Simulation summary

Compound  Space group  Method  Result  observed
Al3SiS6  P-6  HSE  calculated Eg^dir 2.94 eV  -
Cs₄Pb₃Ge  #218  r2SCAN+rVV10  compression modulus 12 GPa  -
Si₃F₁₀  #1  an independent-particle absorption spectrum (r2SCAN, shifted to HSE06's gap)  calculated absorption onset relative to the band gap 0.00 eV; optical birefringence at 589 nm 0.233; n at 589 nm 1.37  -
ordered Sn₀.₅Ge₀.₅S  #26  r2SCANh  electronic part of the relative permittivity (εel) 9.83; lowest zone-center optical phonon frequency 39 cm^-1; frequency of the highest optical mode at the Γ point (LO–TO splitting included) 331 cm^-1  -
KMn3N  P4/mmm  r²SCAN  compression modulus 57 GPa  -
Pa₂Si₂O₉  #59  HSE  calculated Eg 5.10 eV  -
ScTi₄B₆C₂  #166  r²SCAN  total magnetic moment per atom 0.00 μB per atom  -
Ge3SiS8  P-4  r²SCAN  low-frequency dielectric constant 7.8  -
BaGe₂P₂  #105  r²SCAN  ρ_calc 4.57 g/cc; decomposition energy (negative if stable) -21 meV/atom; E_coh 3.94 eV atom⁻¹  density 4.6 g/cm³ (single crystal, measured density)
Y2ScN3  P-3m1  HSE  largest eigenvalue of the κl tensor at 300 K (HSE06 + BTE) 12.74 W/m-K  -
(1 1 1)-oriented Ir₅Sn₆Bi surface  #107  r²SCAN  E_surf 1.08 J/m^2  -
(1 1 0)-oriented MgVO₂ surface  #123  r2SCAN+U  E_surf 1.23 J/m^2  -